First-principles data

| Crystal | System | Method | Remark | ε(+2/0) − E_VBM, a-InGa3Zn2O8 [eV] |
|---|---|---|---|---|
| an O vacancy near the interface of amorphous HfO2 on amorphous InGa3Zn2O8 | 0.7 Å into the amorphous InGa3Zn2O8 from interface 1, at a site bonded to 1 Ga + 1 Hf + 1 Zn | r2SCAN | one site in one model; one charge is only metastable; the glass itself may hold the carrier; a nearby site is lower; a lower state of another sort isn't counted; not converged with the cell's size; a lower structure may be missing; the same calculation in HSE06 missed its lab check | 2.12 |